AgAl4 in #87 by HSE → computed band-gap energy 0.00 eV
ordered CaSe0.5Te0.5 in #166 by HSE → computed band-gap energy 2.35 eV
zinc tin phosphide in #115, at a pressure of 2 GPa by HSE → computed band-gap energy 1.41 eV; vs experimental value: ZnSnP2 (chalcopyrite, I-42d): band gap = 1.45 eV (300 K, direct, undoped)
GaKMg2S4 in #121 by PBE0 → computed band-gap energy 4.50 eV
B2Rh2Sr in #70 by HSE → computed band-gap energy 0.00 eV
B1 magnesium selenide, uniaxial strain ∥ [111]: -2% by GLLB-SC → computed band-gap energy 3.71 eV; vs experimental value: unstrained MgSe (zinc blende, F-43m): band gap = 4.05 eV (300 K)
C7Ge5Ti2 in #160, biaxial ε∥ = -1.2%, (0001) plane by GGA-PBEsol → computed band-gap energy 0.70 eV
AlN4Sc2Y in #65, biaxial ε∥ = +3.6%, (010) plane by r2SCANh → computed band-gap energy 1.29 eV
Ir5Pt in #65, biaxial ε∥ = +1%, (001) plane by HSE12s → computed band-gap energy 0.00 eV
CrRh2 in #194 by HSE → computed band-gap energy 0.00 eV
ordered In0.5Ga0.125Al0.375Sb in #115 by DFT-LDA (remark: doubtful: the gap is so narrow that the bands may be crossed or inverted) → computed band-gap energy 0.11 eV
SiTiV in #129 by optB88-vdW → computed band-gap energy 0.00 eV